First-principles data

Compound, Space group, Functional, Computed minimum direct band gap [eV]
AlNbO4, F-43m, evGW@r2SCAN, 8.242